Mo4 Ta1 Ti2 W2 [#12] by DFT (r2SCAN) -> cell length a 13.47 Å, cell length b 3.163 Å, c-axis length 7.105 Å, density 11.88 g cm⁻³, mean nearest-neighbor separation 2.688 Å, angle β between the conventional lattice vectors a and c 108.4 °
Cs1 H1 Se1 [#11] by DFT (LDA) (remark: doubtful: it includes the strain energy of another functional's geometry) -> formation energy per atom -0.73 eV atom⁻¹ [lab value: Cs1 H1 Se1 (Pm-3m): formation enthalpy -36.7 kcal/mol (298 K)]
Al1 Ga3 In4 Zr8 [#139] by DFT (r2SCAN) -> formation energy per atom -0.51 eV atom⁻¹
Nb2 S5 Te3 W2 [#8] by r2SCAN+D3(BJ) -> cell length a 26.73 Å, cell length b 3.366 Å, c-axis length 5.796 Å
As2 Ba1 Ir1 Mn1 [#119], neutral antisite Mn on the Ir sublattice, 25-atom cell, chemical potentials of the pure elements by mBEEF (remark: not the ground state; doubtful: it includes the strain energy of another functional's geometry) -> formation energy -0.26 eV
Al6 Co1 Ga2 [#157], neutral Ga vacancy, 54-atom cell, chemical potentials of the pure elements by SevenNet-l3i5 (machine-learned potential) -> formation energy 0.92 eV
(112̄0)-oriented F6 In1 V1 Zn1 surface [#149], 5.3 Å thick film by PBEsol+U -> E_vac − E_CBM 2.99 eV
Ba1 Rh2 Sb1 [#166] by PET-OMat-S (machine-learned potential) -> formation energy per atom -0.53 eV atom⁻¹
Ta3B2, (101) film, about 9 Å thick, with V for the outermost Ta by DFT (r2SCAN) -> work function 4.05 eV
As2 Ge2 Sr1 [#166], two-dimensional structure, 3L by DFT (LDA) -> computed band gap 0.00 eV
Hg1 S1 Te3 Zn3 [#38] by mBEEF (remark: doubtful: it includes the strain energy of another functional's geometry) -> formation energy per atom -0.47 eV atom⁻¹
cubic quadruple perovskite CaMn₇O₁₂, O-site F, 4.17% F doping by r2SCAN+rVV10 (remark: not the ground state) -> mean density of states in a window of roughly ±0.4 eV centred on EF 0.151 states/eV per atom, spin polarization near EF 99.79 %, total magnetic moment per cell 55 μB, maximum local spin moment 3.575 μB
TiPd4Au3 [C2/m], In substituting for Au (next to 4 Au and 8 Pd), 1 in 12 by OFR2 (remark: doubtful: it includes the strain energy of another functional's geometry) -> substitution energy -1.18 eV
Ag3 Al4 Ba2 Ga1 [#21], Ba-site La, 1/6 substitution by DFT (r2SCAN) -> cell length a 6.425 Å, cell length b 6.471 Å, c-axis length 11.08 Å, average distance from the impurity site to the 16 nearest atoms 3.483 Å, volumetric strain based on volume per atom -1.786 %
Fe1 Ga3 Nb2 [#194] by DFT (r2SCAN) -> net magnetization 0.37 Bohr magnetons per atom
L21 NbNi₂Ga by DFT (LDA) -> mean density of states in a window of roughly ±0.2 eV centred on EF 0.612 states/eV per atom, average electron speed at the Fermi level 3.256 10⁵ m/s
Ga1 Ni3 Ru1 Y4 [#8] by MACE-MPA-0 (machine-learned potential) -> K0 83 GPa
Mn2Fe3Al4 [P-3m1], (10-10) surface, 14.1 Å film by DFT (LDA) -> net magnetization 0.80 Bohr magnetons per atom
Al1 Co1 Cu4 Pt1 [#6] by hybrid DFT (HSE06) (remark: doubtful: the cell isn't fully relaxed) -> formation energy per atom -0.18 eV atom⁻¹
AgCu2Cl4 [P-42m] by PBEsol+DMFT -> largest long-lived d-shell local moment in the paramagnetic state 0.005 μB, max. instantaneous d moment 0.151 μB
Sc2TiZn6 [P6/mmm] by DFT-PBEsol -> polycrystalline transverse sound velocity 3.261 km s⁻¹, Debye temperature derived from elastic moduli 427.4 K
Se1 Te3 Zn4 [#215], neutral interstitial Te, 32-atom cell, chemical potentials of the pure elements by DFT (LDA) (remark: doubtful: it includes the strain energy of another functional's geometry) -> formation energy 1.74 eV
Al2 Lu6 N1 [#225] by DFT-PBEsol -> V/N 21.5 Å³ per atom
Ga6PAs2Sb3 [P3m1], neutral Sb-on-As antisite (site 1 of 2), 36-atom cell, from the pure elements by DFT (r2SCAN) -> formation energy 0.38 eV